At the r2SCAN level, In5MgS8 [F-43m, no. 216] shows a bulk modulus of 67 GPa.
According to r2SCAN, B4Mn3W [Pmm2, no. 25] has a bulk modulus of 263 GPa.
At the r2SCAN+rVV10 level, GeTe4Y [Cmc21, no. 36] shows a bulk modulus of 24 GPa.
According to r2SCAN, CaGeO8P2 [C2/c, no. 15] has a bulk modulus of 92 GPa.
According to r2SCAN, AuInZr [P-62m, no. 189] has a bulk modulus of 124 GPa.
According to r2SCAN, Al2Cr3Mn [P4mm, no. 99] has a bulk modulus of 94 GPa.
At the PBEsol level, Hf3Ni3Sb4 [I-43d] shows a bulk modulus of 139 GPa.
According to r2SCAN, MnOs [P-6m2, no. 187] has a bulk modulus of 211 GPa.
According to r2SCAN, Au6Cs8Na [R-3, no. 148] has a bulk modulus of 8 GPa.
At the r2SCAN+rVV10 level, P2-type sodium cobalt oxide shows a bulk modulus of 164 GPa.
At the r2SCAN+rVV10 level, BaS2Sn [P21/c, no. 14] shows a bulk modulus of 33 GPa.
At the r2SCAN+D4 level, TiTe3 (titanium tritelluride) [P21/m, no. 11] shows a bulk modulus of 32 GPa.
According to r2SCAN+U, Mg3VO4 [P2/c] has a bulk modulus of 171 GPa.
According to r2SCAN+U, CuHgMn2O6 [C2/m, no. 12] has a bulk modulus of 50 GPa.
According to r2SCAN, Al5Cu7Zr [Imm2, no. 44] has a bulk modulus of 141 GPa.
According to r2SCAN, AlSiP [R3m] has a bulk modulus of 91 GPa.
According to r2SCAN, CuTiVS4 [Pmma] has a bulk modulus of 98 GPa.
According to r2SCAN, MnPd12Bi3 [Im-3m] has a bulk modulus of 148 GPa.
According to r2SCAN, CaMg3O12Si4 [C2, no. 5] has a bulk modulus of 104 GPa.
According to r2SCAN, Br4CuTl2 [P4/mmm, no. 123] has a bulk modulus of 15 GPa.
According to r2SCAN, Ca3Pd [Pnma, no. 62] has a bulk modulus of 29 GPa.
According to PBEsol, Ru2Sc7Te2 [Imm2, no. 44] has a bulk modulus of 85 GPa.
According to r2SCAN+rVV10, Bi3S6Sm [P21/m, no. 11] has a bulk modulus of 48 GPa.
At the r2SCAN level, O7Sn2Zn3 [Cmc21, no. 36] shows a bulk modulus of 184 GPa.